Simulation summary

According to RPBE-D3//r²SCAN+rVV10, AlEt3 adsorbed on Si0.5Ge0.5(100)-(2×1), with one Cl on each dimer atom (coverage 0.82 per nm², reacted: split into AlC4H10Cl (with Cl from the surface, unbound) and C2H5 (on Si), 1 Al-C bond opened) (remark: not checked against measurements; one random arrangement of the alloy; counts from the monomer, though the vapour can be largely dimers; other products may be lower) has a reactive adsorption energy from the gas (negative if exothermic) of -1.56 eV. At the PBEsol level, Y-doped t-HfO2 (P42/nmc, 6.25% cation substitution, 1.56% of O sites vacant for charge compensation, dopants filling successive cation planes normal to the polar-phase c axis) (stress-free, Hf30Y2O63 cell) (remark: the same calculation in r2SCAN+rVV10 missed its lab check) shows an energy relative to the polar Pca21 phase of 36.2 meV per formula unit. According to PBEsol on HSE06 geometries, Zn on Al's site next to Zr on Al's site in α-Al2O3 in R-3c (charge +1, spin 1/2, about C1 symmetry, nucleus: O with 4 Al at 1.88 to 2.04 Å, 2.42 Å from the atom with the most spin) has an isotropic ¹⁷O hyperfine coupling a of -16.2 MHz, an axial ¹⁷O hyperfine coupling b (A∥ = a + 2b) of -31.2 MHz, a quadrupole coupling eQVzz/h of ¹⁷O of -1.48 MHz and a net spin on the atom (in its Voronoi cell) of 0.194 electrons. At the r²SCAN+rVV10 level, wurtzite Zn0.67Mg0.33O alloyed with Ca at 16.7% of the cation sites (stress-free, one quasi-random Zn24Mg16Ca8O48 cell, single domain) (remark: this method missed its lab check) shows a piezoelectric constant d33 of 37.3 pm/V, a piezoelectric constant d31 of -15.2 pm/V, a piezoelectric constant d15 of -10.2 pm/V and a piezoelectric constant d33,f of a clamped film (along c) of 13.74 pm/V.